First-principles data

Within revPBE, YFe3 (space group R-3m) is found to have a formation energy of -0.06 eV per atom. In experiments on Ru2MnGa (Fm-3m), a = 5.992 Å (L21, 298 K). Within DFT-PBE, Heusler Ru2MnGa (space group Fm-3m) is found to have a lattice constant a of 5.987 Å.